According to DFT (PBEsol), Cu2IrCoHf2Sc2 (space group P-4m2) ((100) plane strained biaxially by +4.5%) has a N(E) within ~0.2 eV of E_F of 0.774 states/eV per atom, a strain energy of 39.12 meV per atom and a ⟨σ_∥⟩ (tension positive) of 8.019 GPa. According to r2SCAN meta-GGA, CuCaF6 (space group R-3) (remark: doubtful: the average over energy may be far from the value at the Fermi level itself, and can even change the other way) has a N(E) within ~0.2 eV of E_F of 0.646 states/eV per atom. According to LAK, MgRuNi2C (space group P4/mmm) has a N(E) within ~0.2 eV of E_F of 0.266 states/eV per atom. At the HSE06 hybrid DFT level, Cu3CoTi4 (space group I4mm) ((001) plane strained biaxially by +0.8%) shows a N(E) within ~0.2 eV of E_F of 0.549 states/eV per atom, a strain energy of 0.931 meV per atom and a ⟨σ_∥⟩ (tension positive) of 1.153 GPa.